## cubic CsSnBr3
TASK results
hole mass (harmonic mean over directions): 0.097 m_e